formula; symmetry; case; theory; work function [eV]
kesterite Cu₂ZnSnSe₄ (001); -; top layer half a layer of Se, then CuZn; DFT-r2SCAN; 4.40
hexagonal Zr₂PbC (101̄1); P6₃/mmc; top layer Pb, then Zr and C; DFT-r2SCAN; 3.73
cubic GdB₁₂ (111); Fm3̄m; top layer 6 B, then 3 B; DFT-r2SCAN; 6.20
hexagonal PrAgPb (0001); P6₃mc; top layer Ag, then Pb; DFT-r2SCAN; 4.73
MnIr5Al4; P4/mmm; (100) surface, ending in Mn0.5Al2.5 (out of MnAl4) over 5 Ir; DFT-r2SCAN; 3.82
orthorhombic Y₃WB₇ (100); Cmcm; top layer Y₃WB₇, then Y₃WB₇; DFT-r2SCAN; 3.93
orthorhombic Au₄Ga (001); Cmmm; top layer half a layer of Au, then Au₂Ga; DFT-r2SCAN; 4.98
hexagonal La₅Ru₁₉P₁₂ (213̄0); P6̄2m; top layer LaP, then Ru; DFT-r2SCAN; 3.37
MAX-phase Cr₂GaN (0001); -; top layer Cr, then N; DFT-r2SCAN; 5.30
tetragonal CaPt₂Al₂ (101); I4/mmm; top layer half a layer of Ca, then Al; DFT-r2SCAN; 3.25
Li2Sr3; P42/mnm; (001) surface, ending in half a plane of Sr over Li; DFT-r2SCAN; 2.72
tetragonal La₂PdGa₁₀ (101); I4/mmm; top layer Ga, then Pd; DFT-r2SCAN; 4.02
tetragonal Sr₂Sb (101); I4/mmm; top layer half a layer of Sr, then Sr and Sb; r2SCAN+rVV10; 2.41
half-Heusler TiPtSn (100); -; top layer Pt, then TiSn; DFT-r2SCAN; 4.37
rhombohedral Sc₄AgGaAl₂ (101̄1); R3̄m; top layer Ag, then Sc; DFT-r2SCAN; 3.69
orthorhombic CeOs₂B₂ (001); Fddd; top layer Os, then CeB₂; DFT-r2SCAN; 3.54
Co2P-type MnFeP (100); -; top layer Mn, then Fe; DFT-r2SCAN; 3.51
tetragonal Ti₂V₂GeSi (100); P4mm; top layer TiVGe, then TiVSi; DFT-r2SCAN; 4.15
orthorhombic BaSi (001); Cmcm; top layer half a layer of BaSi, then BaSi; DFT-r2SCAN; 2.40
monoclinic TbNi₂B₂ (310); C2/c; top layer NiB₂, then Tb; DFT-r2SCAN; 3.93
tetragonal Pd₈Al₂₁ (100); I4₁/a; top layer Pd, then Pd and PdAl₃; DFT-r2SCAN; 4.55
rhombohedral Cr₂AlC (011̄2); R3m; top layer Cr, then C, Cr and Al; DFT-r2SCAN; 4.08
L10 FeNi (100); P4/mmm; top layer Ni, then Fe; DFT-r2SCAN; 4.32
orthorhombic VCoSi (001); Pnma; top layer V, then Si; DFT-r2SCAN; 3.90
orthorhombic Dy₃Fe₂Si₃ (001); Cmcm; top layer Dy, then Fe; DFT-r2SCAN; 2.85
tetragonal LaMn₄Al₈ (101); I4/mmm; top layer half a layer of Al, then LaMn₂Al₂; DFT-r2SCAN; 3.69
rhombohedral Ca₂Pd₃Al (0001); R3̄m; top layer Ca, then 3 Pd; DFT-r2SCAN; 2.30
tetragonal EuRu₂Si₂ (001); I4/mmm; top layer Si, then 2 Ru; DFT-r2SCAN; 4.86
rhombohedral Rh₃In₂S₂ (101̄1); R3̄m; top layer S, then Rh₂In; DFT-r2SCAN; 5.28
cubic Pd₃Ga₇ (100); Im3̄m; top layer PdGa₄, then 2 Ga; DFT-r2SCAN; 4.07
Pr4Bi3; I-43d; (110) surface, ending in half a plane of Bi over Pr; r2SCAN+rVV10; 3.45
cubic Zr₂Ir₆B (110); Fm3̄m; top layer 2 Ir, then Zr₂Ir₂B; DFT-r2SCAN; 4.50